| Crystal | Space group | System | Method | Remark | Average electron effective mass [m_e] |
|---|---|---|---|---|---|
| LuRhH6 | R-3m, #166 | - | r²SCAN | - | 0.50 |
| ordered Zr0.75Ti0.25O2 | P-43m, #215 | 7.5 GPa | r2SCAN+rVV10 | doubtful | 1.98 |
| Li2CdSTe | P3m1, #156 | ε_biax = +4.5% in the (0001) plane, all other strains zero | r²SCAN | - | 0.17 |
| K3LuH2F4 | C2/m, #12 | - | GGA-PBEsol | doubtful | 1.56 |